Computed values

MnZn₃Te₄ (No. 215) by r2SCAN+rVV10 => magnetic moment 0.0 μB per atom
CrCu₂O₄ (No. 141) by r2SCAN+U => magnetic moment 0.0 μB per atom
AuNi₂Ta (No. 119) by r2SCAN meta-GGA => magnetic moment 0.1 μB per atom
CuPbCsF₆ (No. 12) by r2SCAN+U => magnetic moment 0.0 μB per atom